- the reaction SiHCl* → SiCl* + H* on Si-terminated tetragonal MoSi2(112): RPBE//rev-vdW-DF2 (remark: the barrier may be too low, as DFT didn't follow the whole path) activation barrier from the adsorbed reactant 0.63 eV
- a free-standing (001) film of 6 cation layers cut from tetragonal (P42/nmc) ZrO2, indexed on a 3.6 × 3.6 × 5.2 Å cell, with 3 H2O taken up on each face per 26 Å² cell: PBEsol on r2SCAN+rVV10 geometries (remark: not checked against measurements; the film left that phase as it relaxed, and what it became depends on the search; some molecules are loosely bound and turn easily; sensitive to the arrangement of H) magnitude of the difference between its faces' vacuum levels 0.21 eV
- a-InGaZnO (In:Ga:Zn = 2:1:1), Ga atom (bonded to 5 O; 3.74 Å from the defect) at an O vacancy holding one H (charge -1; as H on metal; the missing O was bonded to 2 Ga and 1 Zn; nearest metals Ga at 1.7 Å, Ga at 1.9 Å, Zn at 2.4 Å, Ga at 2.6 Å and Ga at 3.7 Å): r²SCAN (remark: not checked against measurements; a learned potential made the glass; the structure isn't a minimum in HSE06; metals trap two of the electrons, and in HSE06 such forms are almost never as stable as charge +1; without the cell's charged background, about 0.2 eV higher per unit of positive charge; with the core hole its sign may differ) initial-state Ga 1s binding-energy shift (relative to its element's mean in the defect-free film) 0.17 eV, initial-state Ga 1s binding-energy shift (relative to the same atom without the defect) 0.04 eV
- pair of neutral As and Rh atoms in vacuum, lowest electronic state found, head-on collision, by centre-of-mass energy: scalar-relativistic ωB97M-V (remark: not checked against measurements) distance of closest approach (at 1000 eV) 0.629 Å, distance of closest approach (at 3000 eV) 0.4556 Å
- gaseous Ru(dmae)3, dmae: 2-dimethylaminoethoxo: PBE0-D3(BJ) shortest Ru-O distance (centre to ligand) 1.964 Å, longest Ru-O distance (centre to ligand) 2.019 Å, shortest Ru-N distance (centre to ligand) 2.189 Å, longest Ru-N distance (centre to ligand) 2.288 Å, intrinsic atomic orbital charge on the central Ru 1.06 e, Bader charge on the central Ru 1.44 e
- amorphous InGaZnO4 of low density (5.53 g/cm³), In atom (with a share of the trapped electrons; neighbours O at 2.11, 2.14, 2.32 and 2.47 Å; nearest metal Ga at 2.64 Å; 1.71 Å from the defect) at an O vacancy (charge 0; the missing O was bonded to 1 In and 2 Ga; nearest metals Ga at 1.6 Å, In at 1.7 Å, Ga at 2.5 Å, Zn at 3.0 Å and Ga at 3.5 Å): LAK ΔSCF on r2SCAN geometries (remark: not checked against measurements; a learned potential made the glass) core-level In 3d binding-energy shift (relative to its element's mean in the defect-free film) -0.17 eV
- N_S in free-standing monolayer 2H-MoS2: rev-vdW-DF2 (remark: not checked against measurements) formation energy when neutral (from N2 gas and α-S) 1.83 eV
- amorphous In-Zn mixed oxide with a molar In-to-Zn ratio of 1:1, hydroxyl's O at interstitial H (charge -1; with two electrons trapped on metals): r²SCAN (remark: such values missed their lab check; a learned potential made the glass; most sites may ionize in a larger cell; some sites aren't minima in HSE06; most sites include a lasting rearrangement of the glass; most sites are probably less stable than at charge +1) size of the quadrupole coupling C_Q of ¹⁷O (mean over 16 sites) 5.04 MHz, size of the quadrupole coupling C_Q of ¹⁷O (lowest of 16 sites) 2.66 MHz, size of the quadrupole coupling C_Q of ¹⁷O (highest of 16 sites) 7.03 MHz, scatter (1σ) of the size of the quadrupole coupling C_Q of ¹⁷O (over 16 sites) 1.43 MHz, size of the quadrupole coupling C_Q of ¹⁷O (mean over the 6 sites where it's bonded to 2 In and 1 Zn) 4.79 MHz, size of the quadrupole coupling C_Q of ¹⁷O (mean over the 5 sites where it's bonded to 3 In) 5.43 MHz